Computed values

Task: estimate the DFT-r2SCAN result for interstitial H in amorphous InGaZnO4 (cooled at 3 K/ps) (charge -1, as a hydroxyl whose O is bonded to Ga at 1.94 Å, Zn at 2.08 Å, In at 2.46 Å, with the next O 2.0 Å from H) (remark: a learned potential made the glass; this method's wavenumbers just missed their lab check).
Answer: O-H stretching vibration wavenumber without anharmonic correction 3477 1/cm, O–H distance 0.979 Å and Q$_B$(H) 0.58 e

Task: estimate the DFT-r2SCAN result for a-In$_2$O$_3$ with interstitial H (charge +1, hydroxyl O bonded to In at 2.19, 2.32 and 2.43 Å, next O at 1.9 Å from H) (remark: a learned potential made the glass; this method's wavenumbers just missed their lab check).
Answer: O-H stretching vibration wavenumber without anharmonic correction 3513 1/cm, O–H distance 0.976 Å and Q$_B$(H) 0.58 e

Task: estimate the DFT-r2SCAN result for H interstitial in amorphous In-Sn-Zn-O (In:Sn:Zn = 1:1:1) (q = +1, H attached to an O that binds Zn at 1.97 Å, Zn at 2.05 Å and In at 2.30 Å, with the second-nearest O 1.59 Å from H) (remark: a learned potential made the glass; this method's wavenumbers just missed their lab check).
Answer: O-H stretching vibration wavenumber without anharmonic correction 2964 1/cm, O–H distance 1.001 Å and Q$_B$(H) 0.61 e

Task: estimate the DFT-r2SCAN result for H_i in a-Sn-Zn-O (Sn:Zn = 1:2) (q = +1, H attached to an O that binds Zn at 2.04 Å, Zn at 2.06 Å and Sn at 2.29 Å, with the second-nearest O 2.22 Å from H) (remark: a learned potential made the glass; this method's wavenumbers just missed their lab check).
Answer: O-H stretching vibration wavenumber without anharmonic correction 3560 1/cm, O–H distance 0.977 Å and Q$_B$(H) 0.59 e

Q: What does DFT-r2SCAN give for interstitial H in amorphous In-Ga oxide (In:Ga = 1:5) (charge +1, as a hydroxyl whose O is bonded to Ga at 1.84 Å, Ga at 1.86 Å, with the next O 1.42 Å from H) (remark: a learned potential made the glass; this method's wavenumbers just missed their lab check)?
A: The O-H stretching vibration wavenumber without anharmonic correction is 2114 1/cm, the O–H distance is 1.054 Å and the Q$_B$(H) is 0.63 e.

Q: What does DFT-r2SCAN give for H_i in a-In-Zn-O (In:Zn = 1:2) (q = +1, H attached to an O that binds Zn at 2.03 Å, Zn at 2.05 Å and In at 2.26 Å, with the second-nearest O 2.29 Å from H) (remark: a learned potential made the glass; this method's wavenumbers just missed their lab check)?
A: The O-H stretching vibration wavenumber without anharmonic correction is 3670 1/cm, the O–H distance is 0.969 Å and the Q$_B$(H) is 0.56 e.

Task: estimate the DFT-r2SCAN result for H interstitial in amorphous In-Ga-Zn-O (In:Ga:Zn = 2:1:3) (charge -1, hydroxyl O bonded to Zn at 1.93, 2.08 and 2.14 Å, next O at 1.81 Å from H) (remark: a learned potential made the glass; this method's wavenumbers just missed their lab check).
Answer: O-H stretching vibration wavenumber without anharmonic correction 3495 1/cm, O–H distance 0.976 Å and Q$_B$(H) 0.59 e

Q: What does DFT-r2SCAN give for H_i in a-Ga-Zn-O (Ga:Zn = 1:1) (charge +1, hydroxyl O bonded to Ga at 1.89 and 2.15 Å, next O at 1.65 Å from H) (remark: a learned potential made the glass; this method's wavenumbers just missed their lab check)?
A: The O-H stretching vibration wavenumber without anharmonic correction is 3030 1/cm, the O–H distance is 0.999 Å and the Q$_B$(H) is 0.62 e.

Q: What does DFT-r2SCAN give for H interstitial in amorphous In-Ga-Zn-O (In:Ga:Zn = 1:1:2) (charge state q = -1, hydroxyl with r(O–Ga) = 1.90 Å, r(O–In) = 2.22, 2.47 Å and r(H···O) = 1.48 Å to the next O) (remark: a learned potential made the glass; this method's wavenumbers just missed their lab check)?
A: The O-H stretching vibration wavenumber without anharmonic correction is 2334 1/cm, the O–H distance is 1.038 Å and the Q$_B$(H) is 0.63 e.

Q: What does DFT-r2SCAN give for H_i in a-Ga-Zn-O (Ga:Zn = 1:2) (charge +1, hydroxyl O bonded to Zn at 1.91 and 1.96 Å, next O at 1.71 Å from H) (remark: a learned potential made the glass; this method's wavenumbers just missed their lab check)?
A: The O-H stretching vibration wavenumber without anharmonic correction is 3314 1/cm, the O–H distance is 0.984 Å and the Q$_B$(H) is 0.60 e.

Task: estimate the DFT-r2SCAN result for interstitial H in amorphous In-Ga-Zn oxide (In:Ga:Zn = 2:1:2) (charge +1, as a hydroxyl whose O is bonded to Ga at 1.88 Å, Zn at 2.03 Å, Zn at 2.14 Å, with the next O 1.52 Å from H) (remark: a learned potential made the glass; this method's wavenumbers just missed their lab check).
Answer: O-H stretching vibration wavenumber without anharmonic correction 2633 1/cm, O–H distance 1.020 Å and Q$_B$(H) 0.63 e

Q: What does DFT-r2SCAN give for H interstitial in amorphous In-Ga-Zn-O (In:Ga:Zn = 4:1:1) (q = -1, hydroxyl with O–Ga = 1.90 Å and O–Zn = 2.10 Å, next O at 1.87 Å from H) (remark: a learned potential made the glass; this method's wavenumbers just missed their lab check)?
A: The O-H stretching vibration wavenumber without anharmonic correction is 3445 1/cm, the O–H distance is 0.977 Å and the Q$_B$(H) is 0.57 e.

Task: estimate the DFT-r2SCAN result for H interstitial in amorphous In-Ga-Zn-O (In:Ga:Zn = 1:3:6) (charge +1, hydroxyl O bonded to Zn at 2.05, 2.06 and 2.09 Å, next O at 1.66 Å from H) (remark: a learned potential made the glass; this method's wavenumbers just missed their lab check).
Answer: O-H stretching vibration wavenumber without anharmonic correction 2940 1/cm, O–H distance 1.005 Å and Q$_B$(H) 0.62 e

Task: estimate the DFT-r2SCAN result for H interstitial in amorphous In-Sn-Zn-O (In:Sn:Zn = 3:1:2) (charge state q = -1, hydroxyl with r(O–Zn) = 2.04 Å, r(O–In) = 2.17, 2.27 Å and r(H···O) = 1.56 Å to the next O) (remark: a learned potential made the glass; this method's wavenumbers just missed their lab check).
Answer: O-H stretching vibration wavenumber without anharmonic correction 2712 1/cm, O–H distance 1.016 Å and Q$_B$(H) 0.61 e

Task: estimate the DFT-r2SCAN result for interstitial H in amorphous In-Zn oxide (In:Zn = 2:1) (charge -1, as a hydroxyl whose O is bonded to In at 2.16 Å, In at 2.30 Å, with the next O 1.92 Å from H) (remark: a learned potential made the glass; this method's wavenumbers just missed their lab check).
Answer: O-H stretching vibration wavenumber without anharmonic correction 3336 1/cm, O–H distance 0.984 Å and Q$_B$(H) 0.59 e

Q: What does DFT-r2SCAN give for H interstitial in amorphous In-Ga-Zn-O (In:Ga:Zn = 2:2:1) (q = -1, hydroxyl with O–Ga = 1.86 Å and O–In = 2.15 Å, next O at 2.1 Å from H) (remark: a learned potential made the glass; this method's wavenumbers just missed their lab check)?
A: The O-H stretching vibration wavenumber without anharmonic correction is 3455 1/cm, the O–H distance is 0.980 Å and the Q$_B$(H) is 0.61 e.

Q: What does DFT-r2SCAN give for interstitial H in amorphous In-Zn oxide (In:Zn = 1:5) (charge -1, as a hydroxyl whose O is bonded to Zn at 2.00 Å, Zn at 2.03 Å, Zn at 2.08 Å, with the next O 1.61 Å from H) (remark: a learned potential made the glass; this method's wavenumbers just missed their lab check)?
A: The O-H stretching vibration wavenumber without anharmonic correction is 2864 1/cm, the O–H distance is 1.008 Å and the Q$_B$(H) is 0.61 e.

Q: What does DFT-r2SCAN give for H interstitial in amorphous In-Ga-Zn-O (In:Ga:Zn = 5:1:3) (charge state q = -1, hydroxyl with r(O–Zn) = 2.07 Å, r(O–In) = 2.19, 2.29 Å and r(H···O) = 1.81 Å to the next O) (remark: a learned potential made the glass; this method's wavenumbers just missed their lab check)?
A: The O-H stretching vibration wavenumber without anharmonic correction is 3300 1/cm, the O–H distance is 0.987 Å and the Q$_B$(H) is 0.61 e.

Task: estimate the DFT-r2SCAN result for interstitial H in amorphous In-Ga-Zn oxide (In:Ga:Zn = 3:1:2) (charge -1, as a hydroxyl whose O is bonded to Zn at 1.95 Å, In at 2.26 Å, In at 2.47 Å, with the next O 2.14 Å from H) (remark: a learned potential made the glass; this method's wavenumbers just missed their lab check).
Answer: O-H stretching vibration wavenumber without anharmonic correction 3592 1/cm, O–H distance 0.972 Å and Q$_B$(H) 0.59 e

Task: estimate the DFT-r2SCAN result for H_i in a-In-Ga-O (In:Ga = 2:1) (charge -1, hydroxyl O bonded to In at 2.08 and 2.18 Å, next O at 1.63 Å from H) (remark: a learned potential made the glass; this method's wavenumbers just missed their lab check).
Answer: O-H stretching vibration wavenumber without anharmonic correction 3063 1/cm, O–H distance 0.995 Å and Q$_B$(H) 0.60 e

Q: What does DFT-r2SCAN give for H interstitial in amorphous In-Ga-Zn-O (In:Ga:Zn = 1:3:2) (charge +1, hydroxyl O bonded to Zn at 1.94, 1.98 and 2.16 Å, next O at 1.61 Å from H) (remark: a learned potential made the glass; this method's wavenumbers just missed their lab check)?
A: The O-H stretching vibration wavenumber without anharmonic correction is 3030 1/cm, the O–H distance is 0.998 Å and the Q$_B$(H) is 0.61 e.

Task: estimate the DFT-r2SCAN result for H_i in a-In-Zn-O (In:Zn = 5:1) (charge -1, hydroxyl O bonded to In at 2.19, 2.22 and 2.44 Å, next O at 1.82 Å from H) (remark: a learned potential made the glass; this method's wavenumbers just missed their lab check).
Answer: O-H stretching vibration wavenumber without anharmonic correction 3384 1/cm, O–H distance 0.984 Å and Q$_B$(H) 0.59 e

Q: What does DFT-r2SCAN give for H_i in a-Ga-Zn-O (Ga:Zn = 2:1) (charge -1, hydroxyl O bonded to Zn at 1.98 and 2.00 Å, next O at 1.96 Å from H) (remark: a learned potential made the glass; this method's wavenumbers just missed their lab check)?
A: The O-H stretching vibration wavenumber without anharmonic correction is 3487 1/cm, the O–H distance is 0.977 Å and the Q$_B$(H) is 0.57 e.

Q: What does DFT-r2SCAN give for H interstitial in amorphous In-Ga-Sn-O (In:Ga:Sn = 4:1:1) (charge +1, hydroxyl O bonded to In at 2.16, 2.21 and 2.60 Å, next O at 1.62 Å from H) (remark: a learned potential made the glass; this method's wavenumbers just missed their lab check)?
A: The O-H stretching vibration wavenumber without anharmonic correction is 2970 1/cm, the O–H distance is 1.002 Å and the Q$_B$(H) is 0.62 e.

Task: estimate the DFT-r2SCAN result for H interstitial in amorphous In-Ga-Zn-O (In:Ga:Zn = 5:1:6) (charge state q = +1, hydroxyl with r(O–Zn) = 2.00 Å, r(O–In) = 2.29, 2.65 Å and r(H···O) = 2.11 Å to the next O) (remark: a learned potential made the glass; this method's wavenumbers just missed their lab check).
Answer: O-H stretching vibration wavenumber without anharmonic correction 3604 1/cm, O–H distance 0.973 Å and Q$_B$(H) 0.57 e

Task: estimate the DFT-r2SCAN result for H interstitial in amorphous In-Ga-Zn-O (In:Ga:Zn = 3:1:1) (q = +1, H attached to an O that binds In at 2.23 Å, In at 2.24 Å and Zn at 2.34 Å, with the second-nearest O 1.88 Å from H) (remark: a learned potential made the glass; this method's wavenumbers just missed their lab check).
Answer: O-H stretching vibration wavenumber without anharmonic correction 3550 1/cm, O–H distance 0.974 Å and Q$_B$(H) 0.57 e